Computed values

monoclinic zirconium oxide [P2_1/c, #14], niobium-vacancy pair (Nb_Zr–V_O), charge -2, spin 1/2, on the O site with 4 Zr at a mean 2.21 Å, about C1 symmetry, nucleus: O with 2 Zr at 2.02 to 2.04 Å and 1 Nb at 2.07 Å, 2.07 Å from the atom with the most spin; PBEsol on HSE06 geometries (remark: the sign means little, as η is near 1); C_Q(¹⁷O) 0.60 MHz
monoclinic hafnium dioxide, carbon-strontium pair (C_O–Sr_Hf), charge -1, spin 1/2, on the O site with 3 Hf at a mean 2.08 Å, about C1 symmetry, nucleus: O with 3 Hf at 2.04 to 2.15 Å, 2.71 Å from the atom with the most spin; r2SCAN on HSE06 geometries (remark: the sign means little, as η is near 1); C_Q(¹⁷O) 0.57 MHz
ordered Hf0.5Zr0.5O2 [Pc, #7], aluminum-yttrium pair (Al_Hf–Y_Zr), polar orthorhombic phase, Hf and Zr in alternate (001) planes, charge -1, spin 1/2, about C1 symmetry, nucleus: O with 2 Hf at 2.02 to 2.22 Å and 1 Zr at 2.18 Å, 2.59 Å from the atom with the most spin; r2SCAN on HSE06 geometries (remark: this charge is never the stable one); C_Q(¹⁷O) 1.64 MHz; net spin within the atom's Voronoi cell 0.089 electrons
θ-aluminium oxide, hafnium-vacancy pair (Hf_Al–V_Al), charge -1, spin 1/2, on the Al site with 4 O at a mean 1.77 Å and the Al site with 6 O at a mean 1.93 Å, about Cs symmetry, nucleus: O with 4 Al at 1.80 to 2.07 Å, 2.62 Å from the atom with the most spin, mean of 2 alike; r2SCAN on HSE06 geometries; C_Q(¹⁷O) -0.90 MHz; net spin within the atom's Voronoi cell 0.036 electrons